{"compound": "calcium nickel zinc phosphide (Ca2Ni3ZnP4)", "space_group": "P-4m2, tetragonal", "method": "r2SCAN", "hyperbolic window width [eV]": 0.00, "mean imaginary part of the interband dielectric function from 800 to 2500 nm": 28}
{"compound": "La6Sb3Se2S", "space_group": "C2/m, monoclinic", "method": "r2SCAN+rVV10", "hyperbolic window width [eV]": 0.00, "mean imaginary part of the interband dielectric function from 800 to 2500 nm": 4.4}
{"compound": "BaMg4In2 intermetallic", "space_group": "R-3m, rhombohedral", "method": "r2SCAN", "hyperbolic window width [eV]": 0.00, "mean imaginary part of the interband dielectric function from 800 to 2500 nm": 26}
{"compound": "strontium palladium tin phosphide (SrPd4SnP2)", "space_group": "P4/mmm, tetragonal", "method": "r2SCAN", "hyperbolic window width [eV]": 0.00, "mean imaginary part of the interband dielectric function from 800 to 2500 nm": 25}
{"compound": "strontium palladium aluminum oxide (Sr2PdAlO6)", "space_group": "I4/m, tetragonal", "method": "r2SCAN", "hyperbolic window width [eV]": 0.00, "mean imaginary part of the interband dielectric function from 800 to 2500 nm": 1.2}
{"compound": "Ca3Cu3Zn intermetallic", "space_group": "Cmcm, orthorhombic", "method": "r2SCAN", "hyperbolic window width [eV]": 0.00, "mean imaginary part of the interband dielectric function from 800 to 2500 nm": 47}
{"compound": "Pd8Si2Te", "space_group": "C2/m, monoclinic", "method": "r2SCAN", "hyperbolic window width [eV]": 0.00, "mean imaginary part of the interband dielectric function from 800 to 2500 nm": 37}
{"compound": "YRhAg2 intermetallic", "space_group": "P4/mmm, tetragonal", "method": "r2SCAN", "hyperbolic window width [eV]": 0.00, "mean imaginary part of the interband dielectric function from 800 to 2500 nm": 32}
{"compound": "Ba2In6Sn3 intermetallic", "space_group": "P-62m, hexagonal", "method": "r2SCAN", "hyperbolic window width [eV]": 0.00, "mean imaginary part of the interband dielectric function from 800 to 2500 nm": 47}
{"compound": "Co3GeSi2", "space_group": "P6/mmm, hexagonal", "method": "r2SCAN", "hyperbolic window width [eV]": 0.79, "mean imaginary part of the interband dielectric function from 800 to 2500 nm": 15}
{"compound": "SrAu2Ga intermetallic", "space_group": "R-3m, rhombohedral", "method": "r2SCAN", "hyperbolic window width [eV]": 0.00, "mean imaginary part of the interband dielectric function from 800 to 2500 nm": 13}
{"compound": "Pd5GaP", "space_group": "P4/mmm", "method": "r2SCAN", "hyperbolic window width [eV]": 0.00, "mean imaginary part of the interband dielectric function from 800 to 2500 nm": 39}
{"compound": "Sc4Pd3Pt2 intermetallic", "space_group": "C2/m, monoclinic", "method": "r2SCAN", "hyperbolic window width [eV]": 0.00, "mean imaginary part of the interband dielectric function from 800 to 2500 nm": 37}
{"compound": "In6GaBi2", "space_group": "Amm2", "method": "r2SCAN+rVV10", "hyperbolic window width [eV]": 0.00, "mean imaginary part of the interband dielectric function from 800 to 2500 nm": 83}
{"compound": "Y3Pt2Ag intermetallic", "space_group": "Cmmm, orthorhombic", "method": "r2SCAN", "hyperbolic window width [eV]": 0.00, "mean imaginary part of the interband dielectric function from 800 to 2500 nm": 20}
{"compound": "ZrNiAl intermetallic", "space_group": "Pnma, orthorhombic", "method": "r2SCAN", "hyperbolic window width [eV]": 0.00, "mean imaginary part of the interband dielectric function from 800 to 2500 nm": 41}
{"compound": "NiCu4Zn3", "space_group": "Immm", "method": "r2SCAN", "hyperbolic window width [eV]": 0.00, "mean imaginary part of the interband dielectric function from 800 to 2500 nm": 31}
{"compound": "Ca3AgGa3Sn2 intermetallic", "space_group": "P-62m, hexagonal", "method": "r2SCAN", "hyperbolic window width [eV]": 0.00, "mean imaginary part of the interband dielectric function from 800 to 2500 nm": 33}
{"compound": "SrAgZn intermetallic", "space_group": "C2/m, monoclinic", "method": "r2SCAN", "hyperbolic window width [eV]": 0.00, "mean imaginary part of the interband dielectric function from 800 to 2500 nm": 32}
{"compound": "In3Ga4 intermetallic", "space_group": "I4/mmm, tetragonal", "method": "r2SCAN", "hyperbolic window width [eV]": 0.00, "mean imaginary part of the interband dielectric function from 800 to 2500 nm": 68}
{"compound": "ordered Zr0.8Ti0.2", "space_group": "Ibam, orthorhombic", "method": "r2SCAN", "hyperbolic window width [eV]": 0.00, "mean imaginary part of the interband dielectric function from 800 to 2500 nm": 53}
{"compound": "HfZrAuN", "space_group": "Cmcm", "method": "r2SCAN", "hyperbolic window width [eV]": 0.00, "mean imaginary part of the interband dielectric function from 800 to 2500 nm": 31}
{"compound": "CuZnGa3 intermetallic", "space_group": "C2/m, monoclinic", "method": "r2SCAN", "hyperbolic window width [eV]": 0.00, "mean imaginary part of the interband dielectric function from 800 to 2500 nm": 62}
{"compound": "Hf4PSe5", "space_group": "C2/m, monoclinic", "method": "r2SCAN", "hyperbolic window width [eV]": 0.51, "mean imaginary part of the interband dielectric function from 800 to 2500 nm": 4.2}
{"compound": "Y3MgIr2PtZn2", "space_group": "Amm2, orthorhombic", "method": "r2SCAN", "hyperbolic window width [eV]": 0.00, "mean imaginary part of the interband dielectric function from 800 to 2500 nm": 42}
{"compound": "Y3Pd7Ag2", "space_group": "R-3m", "method": "r2SCAN", "hyperbolic window width [eV]": 0.00, "mean imaginary part of the interband dielectric function from 800 to 2500 nm": 48}
{"compound": "Y2Pd2Sn intermetallic", "space_group": "Immm, orthorhombic", "method": "r2SCAN", "hyperbolic window width [eV]": 0.09, "mean imaginary part of the interband dielectric function from 800 to 2500 nm": 30}
{"compound": "Ag2Zn5Ga5 intermetallic", "space_group": "C2/m, monoclinic", "method": "r2SCAN", "hyperbolic window width [eV]": 0.00, "mean imaginary part of the interband dielectric function from 800 to 2500 nm": 95}
{"compound": "Ba2Ir2In3 intermetallic", "space_group": "C2/m, monoclinic", "method": "r2SCAN", "hyperbolic window width [eV]": 0.00, "mean imaginary part of the interband dielectric function from 800 to 2500 nm": 34}
{"compound": "Zn12Sn intermetallic", "space_group": "I4/mmm, tetragonal", "method": "r2SCAN", "hyperbolic window width [eV]": 0.00, "mean imaginary part of the interband dielectric function from 800 to 2500 nm": 118}
{"compound": "Zr3Ta4", "space_group": "I4/mmm", "method": "r2SCAN", "hyperbolic window width [eV]": 0.00, "mean imaginary part of the interband dielectric function from 800 to 2500 nm": 50}
{"compound": "Mg3PdGa intermetallic", "space_group": "Pmmn, orthorhombic", "method": "r2SCAN", "hyperbolic window width [eV]": 0.00, "mean imaginary part of the interband dielectric function from 800 to 2500 nm": 27}